DFT results

[HSE06 hybrid DFT] Ba2LiAgP2 [C2/m, #12]: E_form = -0.95 eV per atom
[r2SCANh] HfPb2O6 [P-31m, #162]: calculated min. direct gap = 2.349 eV
[DFT-LDA] SrPt3Ga4 [P4/mmm]: E_form = -0.73 eV per atom
[DFT (PBEsol)] LaTiRh2Zn [I-4m2], on the lattice of LaTiPt2Zn: min. optical phonon freq. at Γ (imag. as negative) = 80.49 cm-1
[DFT (PBEsol)] Ca2Mg3Cu [R-3m, #166]: calculated VBM–CBM gap = 0.00 eV
[SevenNet-0 (machine-learned potential)] B4N2AsP [Pm, #6] (remark: doubtful: it relaxed to a cell whose proportions differ from the given one's by over 8%; without LO-TO splitting): ω_max(Γ) = 1064 cm-1
[DFT (PBEsol)] Rh3AsP [I212121], +2.4% biaxial strain in the (100) plane: near-Fermi-level density of states (DOS, window half-width ≈ 0.2 eV) = 0.507 states/eV per atom, energy relative to the unstrained structure = 16.49 meV atom⁻¹, average in-plane stress (tensile positive) = 7.429 GPa
[DFT-LDA] SnPS3 [R-3, #148]: min. optical phonon freq. at Γ (imag. as negative) = 48.44 cm-1